When In2Ga3P4Sb (space group No. 160) (-4.5% [11-20] uniaxial strain) is calculated with PET-MAD-S 1.6 (machine-learned potential), the atomic volume is 23.5 A^3/atom. When BaPd2Sb2 (space group No. 139) (+2.4% [100] uniaxial strain) is calculated with MS-B86bl, the atomic volume is 25.1 A^3/atom. We ran DFT (PBEsol) on Cr4Cu2CN (space group No. 25) (+1.5% [001] uniaxial strain) (remark: doubtful) and found that its atomic volume is 10.2 A^3/atom. We ran r²SCAN+D3(BJ) on C6H12S2 (space group No. 2) (0.5 GPa) and found that its atomic volume is 9.4 A^3/atom.